Ti at the coincidence-lattice interface between Cu(111) and Si-terminated 3C-SiC(111), 1 solute per 0.72 nm², 13:9 surface unit cell match, twist angle 13.9°, SiC strain -1.4% and -1.4% / r2SCAN (remark: not checked against measurements; an idealized interface, with no sites tried inside the SiC; the conductor would break within itself first) / ΔE_seg^s, bulk Cu substitutional site → Cu fracture surface (negative if segregation is favored): -0.20 eV